When Sr2Ir3O9 in Cmcm is calculated with SCAN, the mean atomic volume is 12.8 Å3/atom.
We ran r²SCAN+U on LiNbO3-type PbNiO3 and found that its ΔHf is -1.15 eV per atom.
When Mg23RuMo8O48 in P1 is calculated with HSE06, the mean atomic volume is 10.4 Å3/atom.
When Cr3Si in Pm-3n is calculated with PBEsol, the ΔHf is -0.40 eV per atom. In experiments on it, the formation enthalpy is -141.5 kJ/mol (298 K).